Simulation summary

Crystal	Case	Theory	Remark	Maximum harmonic wavenumber ν̃_max of the defect atoms, host held fixed [cm^-1]	Bader effective charge of that Cl [e]
Cl on O's site in amorphous InGaZnO4 (cooled at 3 K/ps)	charge +1, as a chloride ion, with Cl bonded to Ga at 2.31 Å, Zn at 2.34 Å, In at 2.73 Å	r2SCAN	a learned potential made the glass	273	-0.62